DFT results

ordered PbSe0.375S0.375Te0.25 [F222, #22]; r2SCAN meta-GGA (remark: doubtful: the cell and its end members may not have kept one structure); ΔH_mix relative to Pb4Se3Te (Fmmm) and Pb4S3Te (Fmmm): 11.99 meV/atom